Computed values

According to HSE06, the (110) surface of MgRuNiGa [F-43m, #216] (thickness t = 8.4 Å) has a calculated band gap of 0.00 eV. At the PBEsol level, Mo2Rh2Pt5 [C2/m, #12] shows an elastic Debye temperature of 385.0 K. According to PBEsol, a neutral O interstitial defect in Zr6CoSi2 [P31m, #157] (vs. pure elements, 27 atoms/cell) has a formation energy of -3.82 eV. According to DSH, Re incorporated on the Hg sublattice in cinnabar-type HgSe (1 out of 12) has a net spin moment of the cell of 1 μB and a largest spin moment on one atom of 1.140 μB.